trigonal KCdUCl6 [P-31c] by r²SCAN+U -> U local moment 2.72 μ_B
orthorhombic V2Co3Ni3 [Pmmm] by r2SCAN -> V local moment -1.05 μ_B
tetragonal Sr2RuNbO6 [P4/mmm] by r2SCAN -> Ru local moment 0.70 μ_B
orthorhombic CeSi5 [Immm] by r2SCAN -> Ce local moment 0.25 μ_B
monoclinic Na3Hg2F8 [C2/m] by r2SCAN -> Hg local moment 0.16 μ_B
BaScSb [I4/mmm] by r²SCAN+rVV10 -> Ba local moment 0.07 μ_B, Sc local moment 0.48 μ_B, Sb local moment -0.03 μ_B
tetragonal BaAgCu2F8 [I-4] by r2SCAN -> Ag local moment -0.13 μ_B
CsNaPuO3 [P21/m] by r2SCAN -> Pu local moment 3.51 μ_B